When a defect pair of a vacancy on the carbon sublattice and a nitrogen atom occupying a carbon lattice site in 4H-SiC (4H polytype, charge 0, spin 1/2, on the hexagonal site of C and the quasi-cubic site of C, about Cs symmetry, nucleus: C with 4 Si at 1.87 to 1.89 Å, 1.88 Å from the atom with the most spin, mean of 2 alike) is calculated with DD-PBE0 on HSE06 geometries, the isotropic HFCC for ¹³C is 6.44 MHz, the anisotropic ¹³C HFC A_aniso (A∥ = A_iso + 2A_aniso) is 2.01 MHz and the Voronoi spin population of the atom is 0.018 electrons.

When a substitutional copper atom in cubic diamond (C) (charge +1, spin 1, about C3v symmetry, nucleus: C with 4 C at 1.52 to 1.55 Å, 3.92 Å from the atom with the most spin, mean of 6 alike) is calculated with PBEsol on HSE06 geometries, the isotropic HFCC for ¹³C is 11.1 MHz, the anisotropic ¹³C HFC A_aniso (A∥ = A_iso + 2A_aniso) is 2.34 MHz and the Voronoi spin population of the atom is 0.034 electrons.